Simulation summary

rev-vdW-DF2 run on HF adsorbed on Si-terminated IrSi(011) (b < a < c) precovered with 5.1 F nm⁻², 1.57 nm² surface supercell finished: intra-adsorbate F–H bond length = 0.95 Å